Computed values

DFT (PBEsol) predicts that the (11-20) surface of Au3Ag [P-6m2] (4.3 Å film) (remark: doubtful) has a workfunction of 5.16 eV.

r2SCAN meta-GGA gives lead incorporated on the indium sublattice (12-fold site) in CaZnIn5 [P4/mmm] (1 in 20) a unit-cell edge length a of 4.804 Å, a lattice constant c of 7.610 Å, an average distance from the dopant site to its 12 nearest neighbors of 3.364 Å and a change in average atomic volume of 0.771 %.

AM05 gives a (100) slab of Sr2Pt2In [C2/c] (5.0 Å film) a workfunction of 1.83 eV.

r²SCAN+rVV10 predicts that BaSrLaO3 [C2/c] (remark: doubtful: it includes the strain energy of another functional's geometry) has an E_mix (ref. Ba2LaO3 and Sr2LaO3, both Immm) of 7.333 meV atom⁻¹.